Simulation summary

According to r²SCAN+rVV10, the reaction O-H* + Ru(tmm)(CO)3 → O-Ru(CO)3(tmm·H)* (Ru(tmm)(CO)3 = tricarbonyl(trimethylenemethane)ruthenium) at a full inhibitor layer of butylphosphonic acid (bound by BuPO3H2 + OH* → PC4H10O3* + H2O; 3.4 per nm²), less one molecule per cell, on a-MoO₃ with 4.1 OH/nm² (Mo native oxide model) (lateral cell area: 1.46 nm²) (remark: not checked against measurements; one patch of a glass that a learned potential made; the reference layer relaxed to a lower form) has a ΔEr for forming the adsorbed products from the non-interacting reactants of 0.76 eV.

According to rev-vdW-DF2//r²SCAN+rVV10, the reaction [C6H5N]H* + SiH3(NiPr2) → [C6H5N]SiH3* + HNiPr2 (SiH3(NiPr2) = (diisopropylamino)silane) at a full inhibitor layer of aniline (bound by aniline → C6H6N* + ½ H2; 2.7 per nm²) on bare W(110) (1.48 nm² cell) (remark: not checked against measurements; other bonds change too) has a ΔEr for forming the adsorbed products from the non-interacting reactants of -1.71 eV and a reaction energy to the fully separated products, referenced to the separated reactants of -1.37 eV.

According to rev-vdW-DF2//r²SCAN+rVV10, the reaction [C6H6N]* + MoCl5 → Cl* + [C6H6N]MoCl4* at a full inhibitor layer of aniline (bound by aniline → C6H6N* + ½ H2; 4.0 per nm²) on Ru(0001)-(2×2)-O (0.25 ML, hcp sites) (lateral cell area: 1.76 nm²) (remark: not checked against measurements) has a ΔEr for forming the adsorbed products from the non-interacting reactants of -1.01 eV.

At the HSE06-D3(BJ)//r²SCAN+rVV10 level, the reaction MoO2Cl2 → MoO2Cl* + Cl* on aminated m-HfO₂(001) (3.8 μ-NH₂ and 3.8 μ-OH per nm²) (lateral cell area: 1.06 nm²) (remark: not checked against measurements; the slab has a lower form) shows a ΔEr for forming the adsorbed products from the non-interacting reactants of -1.70 eV.

According to ωB97M-V//r²SCAN+rVV10, the reaction Ru(C5H5)* + H2 → RuH(C5H5)* + H* (with that H on an atom that held the fragment) on β-Si3N4(0001) with 6.0 OH and 6.0 NH per nm², carrying the product of O-H* + RuCp2 → O-Ru(C5H5)* + CpH (lateral cell area: 1.50 nm²) (remark: not checked against measurements; the slab has a lower form) has an adsorbed-product state energy with respect to the isolated reactants (with annealing of the surface) of -0.27 eV.

According to optB88-vdW//r²SCAN+rVV10, the reaction C4H7O2* → C4H7O* + O* at a full inhibitor layer of butanoic acid (bound by nPrCOOH → C4H7O2* + ½ H2; 6.1 per nm²) on bare Cu(111) (1.48 nm² cell) (remark: r2SCAN+rVV10 missed its lab check on layers' densities and losses; the products may lie far above their lowest places) has a reaction energy excluding product desorption of 1.86 eV.

According to rev-vdW-DF2//r²SCAN+rVV10, the reaction Mo(CO)6 → Mo(CO)5* + CO* at a full inhibitor layer of 3-hexyne (bound by hexyne → C6H9* + ½ H2; 2.8 per nm²) on bare TiN(100) (1.78 nm² cell) (remark: not checked against measurements; its electronic state is in doubt) has a ΔEr for forming the adsorbed products from the non-interacting reactants of 0.36 eV.

At the optB88-vdW//r²SCAN+rVV10 level, the reaction O-H* + Ru(EtCp)2 → O-Ru(EtCp)* + EtCpH (Ru(EtCp)2 = bis(ethylcyclopentadienyl)ruthenium) at a full inhibitor layer of (dimethylamino)dimethyl(octyl)silane (bound by SiMe2(nOct)(NMe2) + H* → SiC10H23* + C2H7N; 2.8 per nm²), less one molecule per cell, on amorphous SiO2 with 4.1 OH per nm² (1.45 nm² cell) (remark: not checked against measurements; one patch of a glass that a learned potential made; the reference layer relaxed to a lower form; the slab has a lower form) shows a ΔEr for forming the adsorbed products from the non-interacting reactants of 0.50 eV.

At the HSE06-D3(BJ)//r²SCAN+rVV10 level, the reaction O-H* + MoCl5 → O-MoCl4* + HCl at a full inhibitor layer of (dimethylamino)dimethyl(3,3,3-trifluoropropyl)silane (bound by SiMe2(C2H4CF3)(NMe2) + H* → SiC5H10F3* + C2H7N; 1.8 per nm²) on a-Al₂O₃ (7.2 OH/nm²) (lateral cell area: 1.11 nm²) (remark: not checked against measurements; one patch of a glass that a learned potential made; the slab has a lower form) shows a ΔEr for forming the adsorbed products from the non-interacting reactants of -0.93 eV and a reaction energy to the fully separated products, referenced to the separated reactants of -0.53 eV.

At the optB88-vdW//r²SCAN+rVV10 level, the reaction [C4H9O3P]H* + Hf(NMe2)4 → [C4H9O3P]Hf(NMe2)3* + HNMe2 (Hf(NMe2)4 = tetrakis(dimethylamido)hafnium) at a full inhibitor layer of butylphosphonic acid (bound by BuPO3H2 + OH* → PC4H10O3* + H2O; 1.4 per nm²) on amorphous WO3 with 4.1 OH per nm² (a model of tungsten's native oxide) (1.46 nm² cell) (remark: not checked against measurements; may be too low, as electrons probably enter the slab's coarsely sampled conduction band; one patch of a glass that a learned potential made) shows a ΔEr for forming the adsorbed products from the non-interacting reactants of -2.43 eV and a reaction energy to the fully separated products, referenced to the separated reactants of -1.69 eV.